DFT results

formula & space group & theory & result \\
\hline
PbBiTe$_2$Br & P6$_3$mc & hybrid DFT (HSE06) & theoretical minimum vertical gap between the valence and conduction bands 1.71 eV \\
Mn$_2$OSe & I$\bar{4}$2d & hybrid DFT (HSE06) & theoretical minimum vertical gap between the valence and conduction bands 2.57 eV \\
SrCaFe$_2$O$_5$ & C2 & r²SCAN+U & theoretical minimum vertical gap between the valence and conduction bands 2.29 eV \\
Na2MgS2 & P-3m1 & hybrid DFT (HSE06) & theoretical minimum vertical gap between the valence and conduction bands 3.44 eV \\
ZrAs$_2$O$_6$ & R$\bar{3}$ & DFT (r2SCAN) & theoretical minimum vertical gap between the valence and conduction bands 3.89 eV \\
rhombohedral K$_2$Sn$_2$O$_3$ & - & hybrid DFT (HSE06) & theoretical minimum vertical gap between the valence and conduction bands 1.64 eV \\
Cu2FeSiS4 & Pmn21 & hybrid DFT (HSE06) & theoretical minimum vertical gap between the valence and conduction bands 2.61 eV \\
EuMg2Sb2 & P-3m1 & DFT (r2SCAN) & theoretical minimum vertical gap between the valence and conduction bands 0.30 eV \\
Ca$_3$WO$_6$ & P2$_1$/c & hybrid DFT (HSE06) & theoretical minimum vertical gap between the valence and conduction bands 4.98 eV; calculated density 5.17 g/cm3; decomposition energy (negative if stable) 21 meV atom⁻¹ \\
Ruddlesden–Popper Ba$_3$Zr$_2$O$_7$ & - & hybrid DFT (HSE06) & theoretical minimum vertical gap between the valence and conduction bands 4.87 eV; calculated density 6.13 g/cm3; decomposition energy (negative if stable) -3 meV atom⁻¹ \\
KCuMnSe2 & Cccm & DFT (PBE) & theoretical minimum vertical gap between the valence and conduction bands 1.36 eV \\
MgCuP & F$\bar{4}$3m & DFT (r2SCAN) & theoretical minimum vertical gap between the valence and conduction bands 1.26 eV \\